Computed values

According to r²SCAN, the bound B–vacancy pair, with the vacancy on the Mo site, in molybdenum hemicarbide (Mo2C) (Pbcn, orthorhombic) (B next to 1 C and 4 Mo) (remark: rough, from a coarse k-mesh) has a relaxation volume of -1.0 Å³.
According to DD-r²SCAN, S_O-Zr_Hf in monoclinic hafnium dioxide (P21/c, monoclinic) (in its lowest form at each charge) (remark: not checked against measurements) has a relaxation volume (charge 0) of 3.4 Å³, a slope of the formation energy with tensile biaxial strain in the (001) plane (charge 0) of -303 meV/% and a slope of the formation energy with tensile strain under uniaxial stress along [100] (charge 0) of -9 meV/%.
According to HSE, Mg_Si-H_i in beta-trisilicon tetranitride (P63/m, hexagonal) (in its lowest form at each charge) (remark: not checked against measurements) has a relaxation volume (charge -1, Fermi level at the valence band top) of 10.9 Å³, a relaxation volume (charge -1, Fermi level at the conduction band bottom) of 8.6 Å³, a slope of the formation energy with tensile biaxial strain in the (001) plane (charge -1, Fermi level at the valence band top) of -228 meV/%, a slope of the formation energy with tensile strain under uniaxial stress along [100] (charge -1, Fermi level at the valence band top, minimum over orientations) of -99 meV/% and a slope of the formation energy with tensile strain under uniaxial stress along [100] (charge -1, Fermi level at the valence band top, maximum over orientations) of -18 meV/%.
According to GGA-PBEsol, Nb_Au-v_Au in fcc gold (in the lowest form on its migration path) (remark: this method missed its lab check) has a relaxation volume of -6.6 Å³.
At the HSEsol level, Li_Mg-Li_Mg in rock-salt magnesia (in its lowest form at each charge) (remark: not checked against measurements) shows a relaxation volume (charge -1, Fermi level at the valence band top) of 0.3 Å³ and a relaxation volume (charge -1, Fermi level at the conduction band bottom) of -9.8 Å³.
According to DD-r²SCAN, Ca_Zr-v_O in baddeleyite (zirconium oxide) (in its lowest form at each charge) (remark: not checked against measurements) has a relaxation volume (charge 0) of 5.4 Å³, a slope of the formation energy with tensile biaxial strain in the (001) plane (charge 0) of -79 meV/% and a slope of the formation energy with tensile strain under uniaxial stress along [100] (charge 0) of -38 meV/%.
At the HSE level, Y_Hf-Y_Zr in hafnium zirconate (HfZrO4) (Pc, monoclinic) (an ordered alloy, in its lowest form at each charge) (remark: not checked against measurements) shows a relaxation volume (charge 0) of 17.7 Å³, a slope of the formation energy with tensile biaxial strain in the (001) plane (charge 0) of -266 meV/% and a slope of the formation energy with tensile strain under uniaxial stress along [100] (charge 0) of -18 meV/%.
According to HSE, v_Sb-H_i in zinc-blende gallium(III) antimonide (F-43m, cubic) (in its lowest form at each charge) (remark: not checked against measurements) has a relaxation volume (charge 0) of -15.9 Å³, a slope of the formation energy with tensile biaxial strain in the (001) plane (charge 0, minimum over orientations) of 15 meV/%, a slope of the formation energy with tensile biaxial strain in the (001) plane (charge 0, maximum over orientations) of 155 meV/%, a slope of the formation energy with tensile strain under uniaxial stress along [110] (charge 0, minimum over orientations) of -7 meV/% and a slope of the formation energy with tensile strain under uniaxial stress along [110] (charge 0, maximum over orientations) of 143 meV/%.
At the r²SCAN level, Ge_Y-v_O in cubic yttrium(III) oxide (in its lowest form at each charge) (remark: not checked against measurements) shows a relaxation volume (charge -1, Fermi level at the valence band top) of 2.2 Å³, a relaxation volume (charge -1, Fermi level at the conduction band bottom) of -2.1 Å³, a slope of the formation energy with tensile biaxial strain in the (001) plane (charge -1, Fermi level at the valence band top, minimum over orientations) of -34 meV/%, a slope of the formation energy with tensile biaxial strain in the (001) plane (charge -1, Fermi level at the valence band top, maximum over orientations) of -13 meV/%, a slope of the formation energy with tensile strain under uniaxial stress along [110] (charge -1, Fermi level at the valence band top, minimum over orientations) of -54 meV/% and a slope of the formation energy with tensile strain under uniaxial stress along [110] (charge -1, Fermi level at the valence band top, maximum over orientations) of 43 meV/%.
At the r²SCAN (VASP) level, Fe replacing In at the coherent twin interface with (111) twin plane in indium(III) phosphide (InP) (F-43m, cubic) (a rotation twin, charge 0) shows a relaxation volume (far from the fault) of -14.9 Å³.
At the DD-r²SCAN level, Al_Si-B_C in 4H-carborundum (P63mc, hexagonal) (in its lowest form at each charge) (remark: not checked against measurements) shows a relaxation volume (charge -1, Fermi level at the valence band top) of 8.4 Å³, a relaxation volume (charge -1, Fermi level at the conduction band bottom) of 7.9 Å³, a slope of the formation energy with tensile biaxial strain in the (001) plane (charge -1, Fermi level at the valence band top) of -165 meV/%, a slope of the formation energy with tensile strain under uniaxial stress along [100] (charge -1, Fermi level at the valence band top, minimum over orientations) of -109 meV/% and a slope of the formation energy with tensile strain under uniaxial stress along [100] (charge -1, Fermi level at the valence band top, maximum over orientations) of -44 meV/%.
At the r²SCAN level, the bound Cl–vacancy pair, with the vacancy on the C site, in titanium monocarbide (TiC) (Fm-3m, cubic) (Cl next to 6 Ti and 12 C) (remark: rough, from a coarse k-mesh) shows a relaxation volume of 9.6 Å³.
According to DD-r²SCAN, the point defect Au_Sn in tetragonal rutile stannic oxide (in its lowest form at each charge) (remark: not checked against measurements) has a relaxation volume (charge +1, Fermi level at the valence band top) of -3.6 Å³, a relaxation volume (charge +1, Fermi level at the conduction band bottom) of 5.0 Å³, a slope of the formation energy with tensile biaxial strain in the (001) plane (charge +1, Fermi level at the valence band top) of 84 meV/% and a slope of the formation energy with tensile strain under uniaxial stress along [100] (charge +1, Fermi level at the valence band top) of 17 meV/%.
At the DD-r²SCAN level, Sc on Ga's site next to a vacancy of Ga in wurtzite GaN (P63mc) (in its lowest form at each charge) (remark: the spin is unsure; not checked against measurements) shows a relaxation volume (charge 0) of 9.0 Å³, a slope of the formation energy with tensile biaxial strain in the (001) plane (charge 0) of -230 meV/%, a slope of the formation energy with tensile strain under uniaxial stress along [100] (charge 0, minimum over orientations) of -79 meV/% and a slope of the formation energy with tensile strain under uniaxial stress along [100] (charge 0, maximum over orientations) of -76 meV/%.
At the r²SCAN level, N_C-Sn_C in cubic diamond (carbon) (in its lowest form at each charge) shows a relaxation volume (charge +1, Fermi level at the valence band top) of 16.6 Å³, a relaxation volume (charge +1, Fermi level at the conduction band bottom) of 17.4 Å³, a slope of the formation energy with tensile biaxial strain in the (001) plane (charge +1, Fermi level at the valence band top) of -833 meV/%, a slope of the formation energy with tensile strain under uniaxial stress along [110] (charge +1, Fermi level at the valence band top, minimum over orientations) of -426 meV/% and a slope of the formation energy with tensile strain under uniaxial stress along [110] (charge +1, Fermi level at the valence band top, maximum over orientations) of -396 meV/%.
At the r²SCAN level, the point defect v_Te in cubic zinc telluride (in its lowest form at each charge) (remark: not checked against measurements) shows a relaxation volume (charge +2, Fermi level at the valence band top) of 30.5 Å³, a relaxation volume (charge +2, Fermi level at the conduction band bottom) of 62.8 Å³, a slope of the formation energy with tensile biaxial strain in the (001) plane (charge +2, Fermi level at the valence band top) of -87 meV/% and a slope of the formation energy with tensile strain under uniaxial stress along [110] (charge +2, Fermi level at the valence band top) of -43 meV/%.